Calculated properties

Task: estimate the MACE-MPA-0 (machine-learned potential) result for Ti2ZrHfO8 (space group C222) (remark: doubtful: the cell and its end members may not have kept one structure).
Answer: energy of mixing from ZrTiO4 and HfTiO4 in the I-4m2 structure 1.882 meV/atom